The N<sub>O</sub>–Mg<sub>Si</sub> complex in α-quartz SiO<sub>2</sub> [P3<sub>2</sub>21, #154] (charge 0, spin 1/2, about C1 symmetry, nucleus: O with 1 N at 1.34 Å and 1 Si at 1.71 Å, 1.34 Å from the atom with the most spin) was studied in r2SCAN on HSE06 geometries, where its ¹⁷O quadrupole coupling constant equals -12.6 MHz and its spin density integrated over the atom's Voronoi cell equals 0.206 electrons.

The H<sub>i</sub>–Mg<sub>Hf</sub> complex in baddeleyite-type HfO<sub>2</sub> (charge 0, spin 1/2, about C1 symmetry, nucleus: O with 1 H at 1.69 Å, 2 Hf at 2.06 to 2.10 Å and 1 Mg at 2.11 Å, 2.7 Å from the atom with the most spin) was studied in r2SCAN on HSE06 geometries (remark: this charge is never the stable one), where its ¹⁷O quadrupole coupling constant equals 1.20 MHz and its spin density integrated over the atom's Voronoi cell equals 0.041 electrons.